Computed values

a-InGaZnO4 at a low density of 5.53 g/cm³, O atom (bonded to 2 In, 1 Ga and 1 Zn; 3.58 Å from the defect) at interstitial H (charge -1; as a hydroxyl; nearest metals Zn at 2.4 Å, Ga at 2.5 Å, In at 2.5 Å, In at 2.8 Å and Ga at 3.2 Å)
functional: DFT (r2SCAN)
remark: not checked against measurements; a learned potential made the glass; metals trap two of the electrons, and in HSE06 such forms are almost never as stable as charge +1; includes a lasting rearrangement of the glass; without the cell's charged background, about 0.2 eV higher per unit of positive charge; with the core hole its sign may differ
initial-state O 1s binding-energy shift (relative to its element's mean in the defect-free film): 0.09 eV
initial-state O 1s binding-energy shift (relative to the same atom without the defect): 0.13 eV